Crystal  Case  Theory  N↑ − N↓ in the atom's Voronoi cell [electrons]
4H-carborundum  pair made of silicon on the carbon site and a vanadium dopant on a silicon site, 4H polytype, charge 0, spin 1/2, on the quasi-cubic site of C and the quasi-cubic site of Si, about C1 symmetry, nucleus: Si with 4 C at 1.86 to 1.94 Å, 2.67 Å from the atom with the most spin  PBEsol on HSE06 geometries  0.019
m-hafnium(IV) oxide  nearest-neighbor Sc(Hf)–Sn(Hf) pair, charge 0, spin 1/2, about C1 symmetry, nucleus: Sc with 7 O at 2.05 to 2.34 Å, part of the defect, 2.19 Å from the atom with the most spin  DD-PBE0 on HSE06 geometries  -0.009